Calculated properties

r2SCAN+rVV10 on rescaled r2SCAN geometries run on NbAl3 (space group I4/mmm), chlorine interstitial (Cl_i), p(Cl2) = 1 bar, compound formation neglected (remark: not checked against measurements) finished: log10 of the equilibrium concentration of dissolved Cl in atoms per host atom at 100 °C = -72.7, log10 of the equilibrium concentration of dissolved Cl in atoms per host atom at 400 °C = -42.1, log10 of the equilibrium concentration of dissolved Cl in atoms per host atom at 800 °C = -27.9
PBEsol on rescaled r2SCAN geometries run on ZrB2 (space group P6/mmm), chlorine interstitial (Cl_i), in 1 bar HCl + 1 bar H2, provided no compound precipitates (remark: not checked against measurements) finished: log10 of the equilibrium concentration of dissolved Cl in atoms per host atom at 100 °C = -163.7, log10 of the equilibrium concentration of dissolved Cl in atoms per host atom at 400 °C = -93.2, log10 of the equilibrium concentration of dissolved Cl in atoms per host atom at 800 °C = -60.4
DFT-r2SCAN run on NbB2 (space group P6/mmm), chlorine interstitial (Cl_i), in 1 bar HCl + 1 bar H2, provided no compound precipitates (remark: not checked against measurements; the real crystal is probably full of vacancies, unlike this ideal one; the small cell strains the interstitial, raising its energy) finished: log10 of the equilibrium concentration of dissolved Cl in atoms per host atom at 100 °C = -171.4, log10 of the equilibrium concentration of dissolved Cl in atoms per host atom at 400 °C = -97.5, log10 of the equilibrium concentration of dissolved Cl in atoms per host atom at 800 °C = -63.1